Task: estimate the ωB97M-V//ωB97X-D3(BJ) result for the gas-phase ion-pair formation e⁻ + ZrCpH3 → ZrH3⁺ + Cp⁻ + e⁻ (remark: not checked against measurements).
Answer: minimum energy thermochemically required for the reaction at 0 K 10.31 eV

Task: estimate the B2GP-PLYP-D3(BJ)//ωB97X-D3(BJ) result for the gas-phase DEA reaction YCl2 + e⁻ → YCl⁻ + Cl (remark: not checked against measurements).
Answer: minimum energy thermochemically required for the reaction at 0 K 4.47 eV

Q: What does B2GP-PLYP-D3(BJ)//ωB97X-D3(BJ) give for the gas-phase ion-pair formation e⁻ + GeMe(NH2) → Ge(NH2)⁺ + CH3⁻ + e⁻ (remark: not checked against measurements)?
A: The minimum energy thermochemically required for the reaction at 0 K is 9.55 eV.

Task: estimate the ωB97M-V//ωB97X-D3(BJ) result for the gas-phase dissociative electron attachment e⁻ + Ir(OMe)3 → Ir(OMe)2 + OCH3⁻ (remark: not checked against measurements; a ground state's spin is unsure).
Answer: minimum energy thermochemically required for the reaction at 0 K 1.21 eV

Q: What does r2SCAN-D4//ωB97X-D3(BJ) give for the gas-phase ion-pair formation e⁻ + C6H5Br → Ph⁺ + Br⁻ + e⁻ (parent molecule: bromobenzene) (remark: not checked against measurements)?
A: The minimum energy thermochemically required for the reaction at 0 K is 8.29 eV.

Task: estimate the r2SCAN-D4//ωB97X-D3(BJ) result for the gas-phase dissociative electron attachment e⁻ + Ti(NMe2)(OH)2 → Ti(OH)2 + NMe2⁻ (remark: not checked against measurements).
Answer: minimum energy thermochemically required for the reaction at 0 K 3.10 eV

Q: What does ωB97M-V//ωB97X-D3(BJ) give for the O⁻ + CF3⁺ ion-pair channel of gas-phase CF3O under electron impact (parent molecule: trifluoromethoxy radical) (remark: not checked against measurements)?
A: The minimum energy thermochemically required for the reaction at 0 K is 11.73 eV.

Q: What does B2GP-PLYP-D3(BJ)//ωB97X-D3(BJ) give for dissociative electron attachment to gas-phase SiH2I yielding H⁻ and SiHI (remark: not checked against measurements)?
A: The minimum energy thermochemically required for the reaction at 0 K is 1.99 eV.

Q: What does r2SCAN-D4//ωB97X-D3(BJ) give for the gas-phase dissociative ionization e⁻ + SiEtF3 → SiEtF2⁺ + F + 2 e⁻ (remark: not checked against measurements)?
A: The minimum energy thermochemically required for the reaction at 0 K is 14.48 eV.

Q: What does ωB97M-V//ωB97X-D3(BJ) give for the gas-phase dissociative ionization e⁻ + In(allyl)2 → In(allyl)⁺ + allyl + 2 e⁻ (remark: not checked against measurements)?
A: The minimum energy thermochemically required for the reaction at 0 K is 7.20 eV.

Q: What does PBE0-D3(BJ)//ωB97X-D3(BJ) give for the gas-phase dissociative ionization e⁻ + SiH3(tBu) → SiH3⁺ + tBu + 2 e⁻ (remark: not checked against measurements)?
A: The minimum energy thermochemically required for the reaction at 0 K is 11.34 eV.

Q: What does PBE0-D3(BJ)//ωB97X-D3(BJ) give for the gas-phase ion-pair formation e⁻ + Cu(OH)(dmap) → Cu(OH)⁻ + dmap⁺ (rearranged) + e⁻ (dmap: 1-dimethylamino-2-propoxo) (remark: not checked against measurements)?
A: The minimum energy thermochemically required for the reaction at 0 K is 7.19 eV.

Q: What does r2SCAN-D4//ωB97X-D3(BJ) give for the gas-phase DEA reaction PO2F + e⁻ → POF⁻ + O (remark: not checked against measurements)?
A: The minimum energy thermochemically required for the reaction at 0 K is 3.98 eV.

Q: What does PBE0-D3(BJ)//ωB97X-D3(BJ) give for the gas-phase dissociative electron attachment e⁻ + Ni(allyl) → Ni + allyl⁻ (remark: not checked against measurements)?
A: The minimum energy thermochemically required for the reaction at 0 K is 1.44 eV.

Task: estimate the CCSD(T)//ωB97X-D3(BJ) result for the gas-phase dissociative ionization e⁻ + n-C6H14 → CH3CH2CH2CH2CH2⁺ (rearranged) + CH3 + 2 e⁻ (parent molecule: hexane).
Answer: minimum energy thermochemically required for the reaction at 0 K 10.74 eV

Q: What does r2SCAN-D4//ωB97X-D3(BJ) give for the gas-phase dissociative electron attachment e⁻ + RuCl2Br2 → RuClBr2⁻ + Cl (remark: not checked against measurements)?
A: The minimum energy thermochemically required for the reaction at 0 K is -0.75 eV.

Q: What does r2SCAN-D4//ωB97X-D3(BJ) give for the gas-phase dissociative electron attachment e⁻ + SiCl2BrI → SiClBrI⁻ + Cl (remark: not checked against measurements)?
A: The minimum energy thermochemically required for the reaction at 0 K is 1.43 eV.

Task: estimate the r2SCAN-D4//ωB97X-D3(BJ) result for the gas-phase dissociative electron attachment e⁻ + Ni(CO)3(N2) → Ni(CO)3⁻ + N2 (remark: not checked against measurements).
Answer: minimum energy thermochemically required for the reaction at 0 K -0.99 eV

Task: estimate the ωB97M-V//ωB97X-D3(BJ) result for the gas-phase dissociative electron attachment e⁻ + BMe(NH2)2 → B(NH2)2 + CH3⁻ (remark: not checked against measurements).
Answer: minimum energy thermochemically required for the reaction at 0 K 4.50 eV

Q: What does r2SCAN-D4//ωB97X-D3(BJ) give for the gas-phase dissociative ionization e⁻ + GeCl2I → GeCl2⁺ + I + 2 e⁻ (remark: not checked against measurements)?
A: The minimum energy thermochemically required for the reaction at 0 K is 10.98 eV.

Q: What does r2SCAN-D4//ωB97X-D3(BJ) give for the gas-phase dissociative electron attachment e⁻ + TeMe2 → TeMe⁻ + CH3 (remark: not checked against measurements)?
A: The minimum energy thermochemically required for the reaction at 0 K is 0.41 eV.

Task: estimate the r2SCAN-D4//ωB97X-D3(BJ) result for the gas-phase dissociative ionization e⁻ + SnMeI2 → SnI2⁺ (rearranged) + CH3 + 2 e⁻ (remark: not checked against measurements).
Answer: minimum energy thermochemically required for the reaction at 0 K 9.68 eV

Task: estimate the r2SCAN-D4//ωB97X-D3(BJ) result for the Cl⁻ + TiBr⁺ ion-pair channel of gas-phase TiClBr under electron impact (remark: not checked against measurements; an electronic state is unsure).
Answer: minimum energy thermochemically required for the reaction at 0 K 8.45 eV

Q: What does r2SCAN-D4//ωB97X-D3(BJ) give for IrH⁺ formation from gas-phase IrH2 (e⁻ + IrH2 → IrH⁺ + H + 2e⁻) (remark: not checked against measurements)?
A: The minimum energy thermochemically required for the reaction at 0 K is 11.95 eV.

Q: What does PBE0-D3(BJ)//ωB97X-D3(BJ) give for the gas-phase dissociative electron attachment e⁻ + IrCp(CO)(NH3) → IrCp(CO)⁻ + NH3 (remark: not checked against measurements)?
A: The minimum energy thermochemically required for the reaction at 0 K is -0.03 eV.

Q: What does r2SCAN-D4//ωB97X-D3(BJ) give for the gas-phase dissociative electron attachment e⁻ + SnH3(vinyl) → SnH3⁻ + C2H3 (remark: not checked against measurements)?
A: The minimum energy thermochemically required for the reaction at 0 K is 1.09 eV.

Q: What does B2GP-PLYP-D3(BJ)//ωB97X-D3(BJ) give for the gas-phase dissociative electron attachment e⁻ + 4-NCC6H4NH2 → C6H6N (SMILES Nc1cc[c]cc1) + CN⁻ (parent molecule: 4-aminobenzonitrile) (remark: not checked against measurements)?
A: The minimum energy thermochemically required for the reaction at 0 K is 2.15 eV.

Q: What does PBE0-D3(BJ)//ωB97X-D3(BJ) give for the gas-phase dissociative ionization e⁻ + Ta(NEt2)3 → Ta(NEt2)2⁺ (rearranged) + NEt2 + 2 e⁻ (remark: not checked against measurements; a ground state's spin is unsure)?
A: The minimum energy thermochemically required for the reaction at 0 K is 8.90 eV.

Task: estimate the r2SCAN-D4//ωB97X-D3(BJ) result for dissociative electron attachment to gas-phase GeF(OH)3 yielding F⁻ and Ge(OH)3 (remark: not checked against measurements).
Answer: minimum energy thermochemically required for the reaction at 0 K 2.05 eV

Q: What does CCSD(T)//ωB97X-D3(BJ) give for the gas-phase dissociative ionization e⁻ + Mo(O)EtCl → Mo(O)Et⁺ (rearranged) + Cl + 2 e⁻ (remark: not checked against measurements; some of this molecule's thresholds have a large triples correction; a ground state's spin is unsure)?
A: The minimum energy thermochemically required for the reaction at 0 K is 11.86 eV.

Q: What does PBE0-D3(BJ)//ωB97X-D3(BJ) give for the gas-phase dissociative ionization e⁻ + IrCp(CO)(PMe3) → Ir(CO)(PMe3) + Cp⁺ + 2 e⁻ (remark: not checked against measurements)?
A: The minimum energy thermochemically required for the reaction at 0 K is 12.22 eV.

Q: What does PBE0-D3(BJ)//ωB97X-D3(BJ) give for RuOBr⁺ formation from gas-phase RuOBr2 (e⁻ + RuOBr2 → RuOBr⁺ + Br + 2e⁻) (remark: not checked against measurements; a ground state's spin is unsure)?
A: The minimum energy thermochemically required for the reaction at 0 K is 12.10 eV.